Simulation summary

formula	case	method	remark	net Bader charge per unit area on the bottom RhSi layer [e/nm²]	areal Bader charge density of the Ru [e/nm²]	areal net Bader charge of the upper RhSi [e/nm²]
the Rh2Si-terminated MnP-type RhSi(101) / 4 atomic planes of hcp Ru(0001) / Rh2Si-terminated MnP-type RhSi(101) junction	listed from the bottom up, matched at 3:12:3 surface cells, strained by up to 2.8%, close-packed rows parallel, the two leads twinned	r²SCAN	an idealized interface	2.0	-3.6	1.7